First-principles data

| Crystal | Theory | Remark | Young–Dupré contact angle [°] |
|---|---|---|---|
| rock salt-structured TaN(001) with a Pt(111) overlayer | r2SCAN+rVV10 | this method failed its lab check | 0 |